Simulation summary

Calculations on KCO5N (Cm) with DFT-r2SCAN yield a computed least direct gap of 3.82 eV.
With DFT-HSE06, we obtain for Ti2N2IBr (Pmmn) a computed least direct gap of 0.62 eV.
Calculations on ZnCd2K3Sb3 (Cmcm) with DFT-HSE06 yield a computed least direct gap of 1.01 eV.
With DFT-HSE06, we obtain for Cu2BrCl (R-3m) a computed least direct gap of 2.05 eV.
With DFT-HSE06, we obtain for LiSi (lithium monosilicide) (I4_1/a) a computed least direct gap of 0.87 eV.
Calculations on In2S3 (diindium trisulfide) (Pm) with DFT-HSE06 yield a computed least direct gap of 2.10 eV, a density of 3.30 g/cm³ and an energy above competing phases of 25 meV/atom. Experimentally, In2S3 (I41/amd) has a density of 4.63 g/cm³. Experimentally, In2S3 (β, tetragonal, spinel type, I41/amd) has a smallest direct gap of 2.03 eV.
Calculations on Cs2MnVBr6 (Fm-3m) with DFT-HSE06 yield a computed least direct gap of 3.08 eV and a density of 4.49 g/cm³.
Calculations on Sn2Ca2GeTe5 (R-3m) with DFT-HSE06 yield a computed least direct gap of 1.01 eV.
With DFT-HSE06, we obtain for FeBa2IO6 (Fm-3m) a computed least direct gap of 1.92 eV.
Calculations on KBeSb (P63/mmc) with DFT-PBEsol yield a computed least direct gap of 1.11 eV.
Calculations on Be2CaSb2 (P-3m1) with DFT-r2SCAN yield a computed least direct gap of 1.29 eV.
Calculations on AlN2H6I3 (C2/m) with HSE06+D3 yield a computed least direct gap of 3.73 eV, a density of 3.70 g/cm³ and an energy above competing phases of 25 meV/atom.
With DFT-HSE06, we obtain for KSbCl2F2 (P21/m) a computed least direct gap of 5.02 eV.
Calculations on Ho4O5Cl2 (R-3m) with DFT-HSE06 (remark: 4f levels left out) yield a computed least direct gap of 6.37 eV.
With r²SCAN+D4, we obtain for SbO(OH) (Cmc21) a computed least direct gap of 3.29 eV.
Calculations on NHF6 (I-42m) with DFT-HSE06 yield a computed least direct gap of 5.90 eV.
Calculations on VCaO3Cl (Pnma) with DFT-HSE06 yield a computed least direct gap of 4.21 eV.
With DFT-HSE06, we obtain for KLuS2 (potassium lutetium sulfide) (R-3m) a computed least direct gap of 4.27 eV, a density of 4.63 g/cm³ and an energy above competing phases of -175 meV/atom.
With DFT-HSE06, we obtain for In2P2O7 (P21/c) a computed least direct gap of 4.87 eV.
Calculations on Li3B4N5 (Cm) with DFT-HSE06 yield a computed least direct gap of 1.21 eV.
With DFT-HSE06, we obtain for AgAsS2 (Cmc2_1) a computed least direct gap of 1.51 eV. As measured, AgAsS2 (phase not stated) has a smallest direct gap of 2.14 eV (293 K, photoconductivity spectral maximum).
Calculations on CdMgO2 (R-3m) with DFT-HSE06 yield a computed least direct gap of 3.42 eV.
Calculations on BiAsO3 (P2_1/c) with HSE06+D3 yield a computed least direct gap of 4.62 eV, a computed band gap with spin-orbit coupling of 4.03 eV, a density of 7.37 g/cm³ and an energy above competing phases of 21 meV/atom.
With DFT-HSE06, we obtain for MoTeSe (P-6m2) a computed least direct gap of 0.93 eV.
With DFT-HSE06, we obtain for MgFrF3 (Pm-3m) a computed least direct gap of 7.93 eV.
With DFT-r2SCAN, we obtain for Al2ZnLi2O5 (P2_1) a computed least direct gap of 4.35 eV.
Calculations on FeCaO2 (P-4m2) with DFT-HSE06 yield a computed least direct gap of 2.18 eV.
With DFT-HSE06, we obtain for GaCuGeTe4 (I-4) a computed least direct gap of 1.23 eV.
Calculations on Ca2Mn4As3P (P-3m1) with DFT-HSE06 yield a computed least direct gap of 0.91 eV.
With DFT-HSE06, we obtain for La4BiO9S3H (Pc) a computed least direct gap of 3.02 eV.
Calculations on Sr2AgPI2 (P63/mmc) with DFT-HSE06 yield a computed least direct gap of 1.70 eV.
With DFT-r2SCAN, we obtain for ThZnTeO6 (P312) a computed least direct gap of 3.60 eV.